{"compound": "reaction H2O* → OH* + H* on Ru(0001) precovered with 0.6 p-cymene per nm²", "system": "1.59 nm² cell, cymene: p-cymene", "method": "rev-vdW-DF2", "remark": "this method missed its lab check on clean surfaces' barriers; any barrier to entering the layer is left out", "saddle-point energy with respect to the gaseous reactant [eV]": 0.07}